When manganese silicide (Mn3Si) (Fm-3m) is calculated with PBEsol+DMFT, the largest local d moment surviving at long times in the paramagnet is 2.231 Bohr magnetons and the largest unscreened (instantaneous) d-shell local moment is 2.703 Bohr magnetons.

When Zr substituting for La in CaLa2CoO6 (R-3) (1 in 8) is calculated with GGA-PBEsol, the energy of substitution is -0.40 eV.

When a (010)-oriented surface of Ba-Ag-In-Sn compound BaAg2InSn (Imm2) (9.6 Å thick film) is calculated with r2SCAN meta-GGA, the density of states within about 0.2 eV of the Fermi energy is 0.464 states/eV per atom.

When a (100)-oriented surface of Ru-Ir compound Ru5Ir4 (I4/mmm) (4.0 Å thick film) is calculated with PET-MAD-S 1.6 (machine-learned potential), the surface energy per unit area is 3.05 J m-2.

When AgHS (Ama2) is calculated with N12-SX, the calculated max. energy gap near E_F is 2.058 eV and the calculated energy gap between occupied and unoccupied states is 2.058 eV.

We ran HSE12s on a Cu atom occupying a Pt lattice site (next to 8 Co, 2 Nb and 2 Ti) in Ti-Nb-Co-Pt compound Ti2NbCo6Pt3 (Pm) (substitution level 1/6) and found that its density of states within about 0.4 eV of the Fermi energy is 0.446 states/eV per atom, its degree of spin polarisation around E_F is 12.39 %, its net magnetic moment of the simulation cell (spin only) is 16.67 Bohr magnetons and its maximum local spin moment is 2.343 Bohr magnetons.

We ran r2SCAN meta-GGA on Au substituting for Cu in LaYCu2 (Fm-3m) (1 in 16) and found that its density of states within about 0.4 eV of the Fermi energy is 0.754 states/eV per atom.

We ran r2SCAN meta-GGA on a Pb atom occupying an Al lattice site (next to 7 Al, 3 Ir and 1 Ti) in Ti-Ir-Al compound TiIr2Al8 (Immm) (with 2.5% lead) and found that its unit-cell edge length a is 3.953 angstrom, its lattice constant b is 7.580 angstrom, its c lattice constant is 11.40 angstrom, its mean distance between the dopant and its 11 nearest neighbours is 2.875 angstrom and its atomic volume change ΔΩ/Ω_0 is 1.221 %.